## AlB2-type hafnium diboride (space group P6/mmm, hexagonal)
r²SCAN results
E$_{f}$: -1.1 eV/atom
measured: formation enthalpy -328.9 kJ/mol, or -1.136 eV/atom (hexagonal, 298 K)

## Sr2CN2Cl2 (space group C2/m)
GGA-PBEsol results
E$_{f}$: -1.6 eV/atom

## BiLaRb$_{2}$STe$_{3}$ (space group Pm, monoclinic)
r²SCAN results
E$_{f}$: -1.3 eV/atom

## BRh$_{2}$ (space group Pnnm, orthorhombic)
r²SCAN+SOC results
remark: doubtful: it includes the strain energy of another functional's geometry
E$_{f}$: -0.3 eV/atom

## F$_{2}$LaTe$_{2}$Y (space group P2/m, monoclinic)
PET-MAD-S 1.6 (machine-learned potential) results
E$_{f}$: -2.9 eV/atom

## Pt$_{2}$SrZr$_{2}$ (space group I4/mmm, tetragonal)
HSE06 results
remark: doubtful: it includes the strain energy of another functional's geometry
E$_{f}$: -0.9 eV/atom

## Ag$_{4}$HfY (space group Cmmm, orthorhombic)
PET-OMat-S (machine-learned potential) results
E$_{f}$: -0.2 eV/atom

## ZrSn2O6 (space group P-31m)
GGA-PBEsol results
E$_{f}$: -2.2 eV/atom

## MgLi2SbS4 (space group I-42m)
r²SCAN+SOC results
remark: doubtful: it includes the strain energy of another functional's geometry
E$_{f}$: -1.0 eV/atom

## half-Heusler IrSnTa
AM05 results
E$_{f}$: -0.5 eV/atom

## Re2MoS3Se2Te (space group Cm)
HSE06+D3(BJ) results
E$_{f}$: -0.5 eV/atom

## AgPtRu$_{2}$ (space group Pmmm, orthorhombic)
r²SCAN-L results
E$_{f}$: 0.4 eV/atom

## C$_{3}$Ta$_{2}$V$_{4}$ (space group P3m1, trigonal)
r²SCAN-L results
remark: doubtful: it includes the strain energy of another functional's geometry
E$_{f}$: -0.5 eV/atom

## Ag$_{2}$Al$_{3}$Ti (space group Pm, monoclinic)
optPBE-vdW results
E$_{f}$: -0.1 eV/atom

## GaAlP2 (space group Pmn21)
GGA-PBEsol results
E$_{f}$: -0.5 eV/atom

## Nb$_{3}$S$_{2}$ (space group I4/mmm, tetragonal)
BEEF-vdW results
E$_{f}$: -0.8 eV/atom

## HfS$_{4}$Se$_{4}$Sn$_{3}$ (space group P3m1, trigonal)
SCAN+rVV10 results
E$_{f}$: -0.7 eV/atom

## Rh$_{4}$Ti (space group I4/mmm, tetragonal)
LDA results
E$_{f}$: -0.3 eV/atom

## AsSc$_{2}$Sn (space group R$\bar{3}$m, rhombohedral)
r²SCAN+D3(BJ)-ATM results
E$_{f}$: -1.1 eV/atom

## O$_{4}$PtTi (space group I4$_{1}$md, tetragonal)
vdW-DF-C09 results
remark: doubtful: it includes the strain energy of another functional's geometry
E$_{f}$: -2.1 eV/atom

## AsNaS$_{2}$ (space group C2/c, monoclinic)
AM05 results
remark: doubtful: it includes the strain energy of another functional's geometry
E$_{f}$: -0.6 eV/atom

## Ru$_{3}$Ta$_{2}$ (space group I4/mmm, tetragonal)
PET-OMat-S (machine-learned potential) results
E$_{f}$: -0.2 eV/atom

## AlCuSc$_{2}$ (space group P4/mmm, tetragonal)
r²SCAN results
E$_{f}$: -0.4 eV/atom

## InGaAsSb (space group Cc)
r²SCAN results
E$_{f}$: -0.3 eV/atom

## NbS$_{3}$SeTa (space group P3m1, trigonal)
HSE06 results
remark: doubtful: it includes the strain energy of another functional's geometry
E$_{f}$: -1.1 eV/atom

## cubic dizirconium carbide
HSE06 results
remark: doubtful: it includes the strain energy of another functional's geometry
E$_{f}$: -0.8 eV/atom

## VW3CN3 (space group Amm2)
optPBE-vdW results
E$_{f}$: -0.5 eV/atom

## LiO$_{8}$ (space group P$\bar{1}$, triclinic)
GGA-PBEsol results
remark: doubtful: it includes the strain energy of another functional's geometry
E$_{f}$: -0.3 eV/atom

## O$_{12}$Tl$_{6}$W (space group R$\bar{3}$, rhombohedral)
r²SCAN results
E$_{f}$: -1.1 eV/atom

## Sn2PtS3Se3 (space group P3m1)
r²SCAN+D3(BJ) results
E$_{f}$: -0.5 eV/atom

## MgSi$_{3}$Sr (space group I$\bar{4}$m2, tetragonal)
BEEF-vdW results
E$_{f}$: -0.1 eV/atom

## As$_{2}$C$_{2}$MoTi$_{3}$ (space group P3m1, trigonal)
GGA-PBEsol results
E$_{f}$: -0.8 eV/atom